First-principles data

AuCu3-type LuGa₃; PBEsol (remark: doubtful); mean Fermi velocity ⟨v_F⟩ 7.446 10⁵ m/s
ε-TiH2 (I4/mmm); PBE (remark: doubtful); mean Fermi velocity ⟨v_F⟩ 2.430 10⁵ m/s
barium monosilicide (No. 63); PBE (remark: doubtful); mean Fermi velocity ⟨v_F⟩ 2.956 10⁵ m/s
Pt₂AuAg (No. 12); LDA (remark: doubtful); mean Fermi velocity ⟨v_F⟩ 6.414 10⁵ m/s
MgZr₃ (No. 221); PBE (remark: doubtful); mean Fermi velocity ⟨v_F⟩ 2.263 10⁵ m/s
NiAl₂ (No. 164); PBE (remark: doubtful); mean Fermi velocity ⟨v_F⟩ 5.840 10⁵ m/s
NiPt (No. 187); vdW-DF-cx (remark: doubtful); mean Fermi velocity ⟨v_F⟩ 2.412 10⁵ m/s
titanium monosulfide (No. 187); LDA; mean Fermi velocity ⟨v_F⟩ 2.179 10⁵ m/s
InBi (P4/nmm); LDA; mean Fermi velocity ⟨v_F⟩ 6.331 10⁵ m/s
TiRuNiGa (No. 99); PW91 (remark: doubtful); mean Fermi velocity ⟨v_F⟩ 3.597 10⁵ m/s
CrB-type strontium monosilicide (No. 63); PBE+D3 (remark: doubtful); mean Fermi velocity ⟨v_F⟩ 3.611 10⁵ m/s
InTe (P63/mmc); PBE (remark: doubtful); mean Fermi velocity ⟨v_F⟩ 6.967 10⁵ m/s
L11 NiCu; r2SCAN; mean Fermi velocity ⟨v_F⟩ 3.707 10⁵ m/s
GeAlAsSe (No. 123); optB88-vdW (remark: doubtful); mean Fermi velocity ⟨v_F⟩ 7.818 10⁵ m/s
TaNbAsP (No. 44); r2SCAN (remark: doubtful); mean Fermi velocity ⟨v_F⟩ 3.374 10⁵ m/s
silver; AM05; mean Fermi velocity ⟨v_F⟩ 13.84 10⁵ m/s
Ag₃Pt (No. 221); PBEsol; mean Fermi velocity ⟨v_F⟩ 8.203 10⁵ m/s
WC-type vanadium nitride; PBEsol; mean Fermi velocity ⟨v_F⟩ 2.446 10⁵ m/s
V₂MoRu (No. 225); r2SCAN (remark: doubtful); mean Fermi velocity ⟨v_F⟩ 3.064 10⁵ m/s
Ac (Fm-3m); r²SCAN+D3(BJ)-ATM (remark: doubtful); mean Fermi velocity ⟨v_F⟩ 4.066 10⁵ m/s
AgGaO2 (P3m1); PBEsol; mean Fermi velocity ⟨v_F⟩ 1.320 10⁵ m/s
trigonal BaSi2 (P-3m1); PBEsol (remark: doubtful); mean Fermi velocity ⟨v_F⟩ 5.507 10⁵ m/s
hcp gadolinium; PBE; mean Fermi velocity ⟨v_F⟩ 1.882 10⁵ m/s; highest spin moment of any atom 7.009 μ_B; vs measured: ordered moment 6.44 μB (single crystal, for Gd, local 4f moment by spin density integration, below saturation at unstated measurement temperature, excludes conduction electron polarization, polarized neutron diffraction)
ZrSeTe (R3m); PBE; mean Fermi velocity ⟨v_F⟩ 2.244 10⁵ m/s